Computed values

Within MACE-MPA-0 (machine-learned potential), trigonal AlSc₂Y₃N₆ (P3m1) (-1% (0001) biaxial strain) is found to have an energy relative to the unstrained structure of 3.328 meV per atom and an average in-plane stress (tensile positive) of -4.321 GPa. trigonal AlGa₂In₃P₆ (P3m1) (+2.4% (0001) biaxial strain) was studied in GFN1-xTB (tight binding), where its energy relative to the unstrained structure equals 10.96 meV per atom and its average in-plane stress (tensile positive) equals 2.942 GPa. rhombohedral Co₈WTaTi₂ (R3m) (+2% (0001) biaxial strain) was studied in GGA-PBE (remark: doubtful), where its energy relative to the unstrained structure equals 12.24 meV per atom. Within MACE-MPA-0 (machine-learned potential), Ga3O4 (Fd-3m) (-0.8% uniaxial strain along [001]) is found to have an energy relative to the unstrained structure of 0.240 meV per atom and a uniaxial normal stress (compression negative) of -0.849 GPa. Within PET-OMat-S (machine-learned potential), monoclinic Ni₂Co₃Si₁₀ (C2/m) (uniaxial strain ∥ [001]: +2%, transverse dimensions constant) is found to have an energy relative to the unstrained structure of 3.512 meV per atom and a uniaxial normal stress (compression negative) of 4.160 GPa. Within GGA-PBE, orthorhombic ordered In₀.₇₅Ga₀.₂₅As₀.₂₅Sb₀.₇₅ (Pmm2) (+1.8% shear deformation between [100] and [010]) is found to have an energy relative to the unstrained structure of 0.463 meV per atom and a σ_shear of 0.253 GPa. monoclinic Ge₂InSbTe₅ (Cm) (+1.5% (100) biaxial strain) was studied in GGA-PBE, where its energy relative to the unstrained structure equals 2.500 meV per atom and its average in-plane stress (tensile positive) equals 0.829 GPa. Within GGA-PBEsol, tetragonal ordered ZrGe₀.₅Si₀.₅O₄ (I4̄) (uniaxial strain ∥ [001]: -3.6%, transverse dimensions constant) is found to have an energy relative to the unstrained structure of 15.82 meV per atom and a uniaxial normal stress (compression negative) of -14.05 GPa. Within EAM (force field), trigonal AlCu₇Ag₈ (P3m1) (uniaxial strain ∥ [112̄0]: +1.5%) is found to have an energy relative to the unstrained structure of 0.887 meV per atom and a uniaxial normal stress (compression negative) of 1.207 GPa. tetragonal ordered Hf₀.₅Ti₀.₅O₂ (I4̄m2) (uniaxial strain ∥ [001]: +3%) was studied in GGA-PBEsol, where its energy relative to the unstrained structure equals 4.176 meV per atom and its uniaxial normal stress (compression negative) equals 3.684 GPa. orthorhombic ordered Cd₀.₅Zn₀.₅S₀.₅Se₀.₅ (Pmm2) (+2.25% (100) biaxial strain, out-of-plane dimension fixed) was studied in r²SCAN, where its energy relative to the unstrained structure equals 10.69 meV per atom and its average in-plane stress (tensile positive) equals 3.030 GPa. Within MACE-MPA-0 (machine-learned potential), rhombohedral ordered In₀.₅Al₀.₅Sb (R3m) (+0.75% (0001) biaxial strain) is found to have an energy relative to the unstrained structure of 1.036 meV per atom and an average in-plane stress (tensile positive) of 0.663 GPa. Within PET-OMat-S (machine-learned potential), monoclinic ordered SnS₁.₂₅Se₀.₇₅ (Cm) (uniaxial strain ∥ [010]: -2.4%) is found to have an energy relative to the unstrained structure of 2.903 meV per atom and a uniaxial normal stress (compression negative) of -1.599 GPa. cubic HfNF (F4̄3m) (uniaxial strain ∥ [111]: -3.6%, transverse dimensions constant) was studied in GGA-PBEsol, where its energy relative to the unstrained structure equals 14.42 meV per atom and its uniaxial normal stress (compression negative) equals -11.91 GPa. In2GaP2Sb (P3m1) (+3% shear strain between [0001] and [11-20]) was studied in PBE+D3(BJ), where its energy relative to the unstrained structure equals 1.790 meV per atom and its σ_shear equals 0.706 GPa. In3V3N8 (Pm) (+2.4% biaxial strain in the (001) plane) was studied in PET-OMAD-S (machine-learned potential), where its energy relative to the unstrained structure equals 6.818 meV per atom and its average in-plane stress (tensile positive) equals 3.131 GPa.